{"compound": "As1 Ge1 Se1", "space_group": "Pnna", "method": "DD-r2SCANH with spin-orbit coupling", "Eg^dir − Eg (DD-r2SCANH) [eV]": 0.10}
{"compound": "inverse perovskite Sr3GeO", "space_group": "Pnma", "method": "DD-r2SCANH with spin-orbit coupling", "Eg^dir − Eg (DD-r2SCANH) [eV]": 0.00}
{"compound": "Al1 B1 Mg1 O4", "space_group": "Pnma", "method": "DD-r2SCANH", "Eg^dir − Eg (DD-r2SCANH) [eV]": 0.00}
{"compound": "As1 B1 Ba3 O3", "space_group": "P63/mmc", "method": "DD-r2SCANH with spin-orbit coupling", "Eg^dir − Eg (DD-r2SCANH) [eV]": 0.16}
{"compound": "Ga2GeO5", "space_group": "Pnnm", "method": "DD-r2SCANH with spin-orbit coupling", "Eg^dir − Eg (DD-r2SCANH) [eV]": 0.00}
{"compound": "Ca2 O4 Pb1", "space_group": "Pbam", "method": "DD-r2SCANH with spin-orbit coupling", "Eg^dir − Eg (DD-r2SCANH) [eV]": 0.30}
{"compound": "Li1 Nb3 O8", "space_group": "P21/c", "method": "DD-r2SCANH with spin-orbit coupling", "Eg^dir − Eg (DD-r2SCANH) [eV]": 0.05}
{"compound": "Ca1 Ge6 N8", "space_group": "Imm2", "method": "DD-r2SCANH with spin-orbit coupling", "Eg^dir − Eg (DD-r2SCANH) [eV]": 0.34}
{"compound": "Ge1 O8 Ti3", "space_group": "C222", "method": "DD-r2SCANH with spin-orbit coupling", "Eg^dir − Eg (DD-r2SCANH) [eV]": 0.00}
{"compound": "Li1 O2 Sc1", "space_group": "R-3m", "method": "DD-r2SCANH", "Eg^dir − Eg (DD-r2SCANH) [eV]": 0.89}
{"compound": "GaSiTe", "space_group": "R-3m", "method": "DD-r2SCANH with spin-orbit coupling", "Eg^dir − Eg (DD-r2SCANH) [eV]": 0.44}
{"compound": "GeO", "space_group": "P212121", "method": "DD-r2SCANH with spin-orbit coupling", "Eg^dir − Eg (DD-r2SCANH) [eV]": 0.04}
{"compound": "4H-GaSe", "method": "DD-r2SCANH with spin-orbit coupling", "Eg^dir − Eg (DD-r2SCANH) [eV]": 0.00}
{"compound": "Sc4Al4O11", "space_group": "P1", "method": "DD-r2SCANH", "Eg^dir − Eg (DD-r2SCANH) [eV]": 0.12}
{"compound": "enargite-type Cu3PS4", "method": "DD-r2SCANH with spin-orbit coupling", "Eg^dir − Eg (DD-r2SCANH) [eV]": 0.09}
{"compound": "Mg3Al2Se6", "space_group": "R3", "method": "DD-r2SCANH with spin-orbit coupling", "Eg^dir − Eg (DD-r2SCANH) [eV]": 0.02}
{"compound": "K1 O14 P3 U2", "space_group": "Pbcn", "method": "DD-r2SCANH with spin-orbit coupling", "Eg^dir − Eg (DD-r2SCANH) [eV]": 0.00}
{"compound": "Ga4 O11 Sc4", "space_group": "P1", "method": "DD-r2SCANH with spin-orbit coupling", "Eg^dir − Eg (DD-r2SCANH) [eV]": 0.15}
{"compound": "Cu2 Ga2 S1 Se3", "space_group": "C2", "method": "DD-r2SCANH with spin-orbit coupling", "Eg^dir − Eg (DD-r2SCANH) [eV]": 0.00}
{"compound": "thortveitite-type In2Ge2O7", "space_group": "C2/m", "method": "DD-r2SCANH with spin-orbit coupling", "Eg^dir − Eg (DD-r2SCANH) [eV]": 0.03}
{"compound": "perovskite ZnGeO3", "space_group": "Pnma", "method": "DD-r2SCANH with spin-orbit coupling", "Eg^dir − Eg (DD-r2SCANH) [eV]": 0.00}
{"compound": "Be5Te3Se2", "space_group": "I-4m2", "method": "DD-r2SCANH with spin-orbit coupling", "Eg^dir − Eg (DD-r2SCANH) [eV]": 0.05}
{"compound": "H5 Mg1 Rb3", "space_group": "I4/mcm", "method": "DD-r2SCANH with spin-orbit coupling", "Eg^dir − Eg (DD-r2SCANH) [eV]": 0.04}
{"compound": "B4 Ga8 O18", "space_group": "Cm", "method": "DD-r2SCANH with spin-orbit coupling", "Eg^dir − Eg (DD-r2SCANH) [eV]": 0.02}